Calculated properties

| compound | case | theory | remark | result |
|---|---|---|---|---|
| SiH(CH3)3* → Si(CH3)3* + H* on Ir(111) with 2.5 nm⁻² of preadsorbed N,N'-dimethylacetamidinate | 1.61 nm² cell, Me-amd: N,N'-dimethylacetamidinate | r2SCAN+rVV10//rev-vdW-DF2 | the same calculation in rev-vdW-DF2 missed its lab check on clean surfaces' barriers; the path may rise further; only an estimate, as no saddle converged | ETS − EIS, with the adsorbed reactant as initial state 0.08 eV; ETS − E(gas-phase reactant) -0.57 eV |
| reaction Ru(tmm)(CO)3* → Ru(CO)3* + tmm* on Ru(10-15) precovered with 8.9 CO per nm² | 1.69 nm² cell, tmm: trimethylenemethane | RPBE//rev-vdW-DF2 | an adsorbed state may be short-lived; the saddle has no imaginary mode on a rigid slab; the reactant is unbound in this method, so this means little | ETS − EIS, with the adsorbed reactant as initial state 0.61 eV |
| CH2CH(CH2)O(ads) → CH2CH(CH)O(ads) + H(ads) on the Rh(100) surface | - | RPBE//rev-vdW-DF2 | - | ETS − EIS, with the adsorbed reactant as initial state 0.74 eV |
| N2H4* → NH2NH* + H* on Mo(321) precovered with 9.0 CO/nm² | A = 1.11 nm² | optB88-vdW//rev-vdW-DF2 | the same calculation in rev-vdW-DF2 missed its lab check on clean surfaces' barriers; the layer rearranges into a lower form than its reference; the layer has a lower arrangement that the search missed; counts from the reactant's rearranged layer; the search may have missed a lower arrangement of the layer | ETS − EIS, with the adsorbed reactant as initial state 1.29 eV |